First-principles data

WNi6Cu (space group P4/mmm) | r2SCAN | mean Bader charge (W): 0.88 e | mean Bader charge (Ni): -0.15 e | mean Bader charge (Cu): 0.02 e